With r²SCAN, we obtain for YRuVO6 (P-1) a net magnetic moment of 0.01 μB/atom.

Calculations on the tetragonal Zr3Co2Pd2Sn3 (001) surface (I-4m2, #119) with r²SCAN yield a surface energy of 1.48 J/m2.

Calculations on tetragonal Ni5Pd2Cu (P4/mmm, #123) with PBEsol yield a bulk modulus of 212 GPa.

Calculations on rhombohedral Zn2N (R-3m, #166) with r²SCAN yield a density of 6.36 g/cm³, an energy above competing phases of 147 meV/atom, a cohesive energy of 2.46 eV/atom and a states at Fermi level of 0.12 per eV per atom.

With r²SCAN+rVV10, we obtain for monoclinic SnSiO4 (P21, #4) a calculated least direct gap of 2.78 eV.

With BEEF-vdW, we obtain for triclinic Ir2WO7 (P-1, #2) (compare: mixture) a formation energy in BEEF-vdW of -1.232 eV per atom, a spread of the formation energy over BEEF-vdW's ensemble of 0.285 eV per atom, a spread of the energy above the mixture of its competing phases of 12 meV per atom and a share of the ensemble in which it lies below the mixture of its competing phases of 0.00 %.

Calculations on orthorhombic CaNb3O6 (Immm, #71) with r²SCAN (remark: not an altermagnet) yield a spin polarisation of a current along its best direction of 0.00 %, a largest altermagnetic splitting of 0.00 eV and a mean altermagnetic splitting of 0.000 eV.

Calculations on Ti2GeTc3O12 (I41md) with HSE06 yield a mean altermagnetic splitting in HSE06 of 0.142 eV.

With r²SCAN+rVV10, we obtain for Y2TaS5 (P-3) a volume of 23.3 Å³/atom.

With r²SCAN, we obtain for rhombohedral B6Se (R-3m, #166) a formation energy of -0.10 eV/atom.

Calculations on rhombohedral Al2WN4 (R-3, #148) with r²SCAN yield a density of 5.36 g/cm³, an energy above competing phases of 54 meV/atom and a cohesive energy of 5.98 eV/atom.

With r²SCAN+rVV10, we obtain for trigonal Sc4MnCo6Si (P-3m1, #164) a density of 6.08 g/cm³, an energy above competing phases of 33 meV/atom, a cohesive energy of 4.97 eV/atom and a states at Fermi level of 0.79 per eV per atom.